When the band of the O-H stretch of weakly hydrogen-bonded OH bonded to Si (2 modes per cell) at the reacting site after the step O-HfCl3* + O → O-HfOCl2* + Cl (earlier: HfCl4 binds at O-H and loses Cl as HCl) on (101) surface of α-cristobalite SiO2 with 4.9 Q³ silanols/nm² (1.6 nm² supercell) is calculated with r2SCAN+rVV10 (remark: not checked against measurements; the product may have lower forms), the integrated IR absorption intensity per cell, polarised along the surface normal is 23 km/mol.